1. rhombohedral Ga₇As₅Sb₂ (R3m, no. 160), at the lattice parameters of In₇As₅Sb₂: HSE06 calculated electronic band gap 0.00 eV
2. C11b Cr₂Al (I4/mmm, no. 139), +1% strain applied along the [100] axis: PET-MAD-S 1.6 (machine-learned potential) energy relative to the unstrained structure 0.852 meV/atom, σ (uniaxial, tension positive) 2.262 GPa
3. monoclinic ordered TiBr₁.₅Cl₀.₅I (Pm, no. 6), under +4.5% shear between [001] and [010]: LDA (remark: doubtful: the gap is so narrow that the bands may be crossed or inverted) calculated electronic band gap 0.12 eV
4. HfTiNbGe (P4mm): r²SCAN mean density of states in a window of roughly ±0.2 eV centred on EF 0.712 states/eV per atom, mean Fermi speed 3.455 10⁵ m/s, G_Hill 48.32 GPa, polycrystalline Young's modulus (Hill) 129.7 GPa, c11 176.8 GPa, c12 133.6 GPa
5. tetragonal Ni₄In₅ (I4/mmm, no. 139): r²SCAN (remark: doubtful: the cell is unstable against strain in DFT) c11 150.2 GPa, c12 84.90 GPa, c13 83.94 GPa, c33 137.2 GPa, c44 -25.34 GPa
6. monoclinic CaBiS₂Br (C2/m, no. 12): PBEsol calculated electronic band gap 1.98 eV
7. triclinic ordered NiBr₀.₅Cl₁.₅ (P1, no. 1), P1 site ordering, fraction of unlike pairs = 50%: HSE06 calculated electronic band gap 2.38 eV
8. monoclinic In₃GaAl₂N₆ (Pm, no. 6), Pm site ordering, fraction of unlike pairs = 38%: PBEsol relative energy vs. the Pm ordering with 50% heteroatomic pairs 0.458 meV/atom
9. orthorhombic AlZrSc₅Sn (Amm2, no. 38), at the lattice parameters of MgZrSc₅Sn: LDA calculated electronic band gap 0.00 eV
10. NaLu2NbO6 (P21/c): PBEsol (remark: doubtful) mh* (harmonic average over directions) 4.457 m_e
11. Lu6TeO12 (R-3), on the lattice of Sc6TeO12: SOGGA11 effective mass of electrons 0.78 m_e
12. orthorhombic LaIrGa₂ (Cmcm, no. 63): PBEsol formation energy -0.71 eV per atom
13. CdBi2S4 (R-3m): MS1 mh* (harmonic average over directions) 1.414 m_e
14. tetragonal Sc₂MnNi (P4/mmm, no. 123): PBEsol lowest zone-centre optic mode frequency (negative when imaginary) 150.9 1/cm
15. tetragonal SmFe₂C₂ (I4/mmm, no. 139), biaxial ε∥ = +3%, (100) plane: v2-sregTM calculated electronic band gap 0.00 eV
16. rhombohedral Pb₃GeSe₄ (R3̄m, no. 166): optB88-vdW calculated direct band gap 0.387 eV